Computed values

Calculations on the (001) facet of HfTi₂V₂N₅ [Immm] (7.5 Å film) with PBEsol yield a ⟨d_NN⟩ of 1.992 Å, a film thickness (nucleus to nucleus) of 6.046 Å and a minimum atomic pair distance r_min of 1.960 Å. With PBEsol, we obtain for the (110) facet of cubic tantalum carbide (6.3 Å film) a ⟨d_NN⟩ of 2.127 Å, a film thickness (nucleus to nucleus) of 4.725 Å and a minimum atomic pair distance r_min of 2.085 Å.